First-principles data

Ga7Ni5Sc (C2, #5), neutral gallium monovacancy (VGa) (next to 7 Ga, 6 Ni and 1 Sc), 26-atom simulation cell, with respect to the elemental phases by DFT (PBEsol) → defect formation energy 1.38 eV
PbCd4S3Se2 (C2/m), I substituting for Se, 1 in 10 by hybrid DFT (HSE06) (remark: doubtful: the k-points may have missed a band edge, or a crossing of bands) → calculated largest energy gap near the Fermi level 1.116 eV, calculated energy separation between the highest filled and lowest empty states 0.000 eV
GaAu4Hf, (100) film, ~7 Å thick ({110} of the parent tetragonal lattice) by DFT-LDA → workfunction 4.98 eV
In4PAsSb2 (I-42m, #121), neutral arsenic-on-antimony antisite (AsSb), supercell size: 32 atoms by HISS → calculated largest energy gap near the Fermi level 0.562 eV, calculated energy separation between the highest filled and lowest empty states 0.562 eV
AcYTl2Se4 (P2/m), neutral Y-on-Tl antisite (site 1 of 2), 32-atom cell by DFT (PBEsol) → cell spin magnetic moment 0.017 Bohr magnetons, maximum local spin moment 0.002 Bohr magnetons
Ru2YCP (Cmcm, #63) by r2SCAN+SOC → density of states N(E) averaged over approximately E_F ± 0.2 eV 0.316 states/eV per atom
AlAu8 (C2/m, #12) by hybrid DFT (HSE06) → density of states N(E) averaged over approximately E_F ± 0.4 eV 0.249 states/eV per atom
NbP2 (C2/m, #12), (110) facet, 6.0 Å thick film by HSE03 → workfunction 5.01 eV
Co5Si (P4/mmm, #123), (101) facet, 9.9 Å thick film by DFT (r2SCAN) → density of states N(E) averaged over approximately E_F ± 0.2 eV 0.743 states/eV per atom, spin polarisation in the vicinity of the Fermi level -60.26 %, maximum local spin moment 2.117 Bohr magnetons
ZrHf2Se2Te4 (P3m1, #156), arsenic replacing selenium (AsSe) (next to 3 Zr), site fraction 1/8 by rVV10 → density of states N(E) averaged over approximately E_F ± 0.4 eV 0.240 states/eV per atom
C1b MnNiSb, neutral nickel monovacancy (VNi), 24-atom simulation cell, with respect to the elemental phases by DFT (PBEsol) → defect formation energy 1.26 eV
Zr2Hf2N3 (Cm, #8), carbon replacing nitrogen (CN) (site 3 of 6), site fraction 1/18 by DFT (PBEsol) → a-axis length 5.528 angstrom, unit-cell parameter b 3.186 angstrom, c lattice constant 21.21 angstrom, avg. dopant–NN distance (6 neighbors) 2.282 angstrom, relative change in volume per atom 0.382 %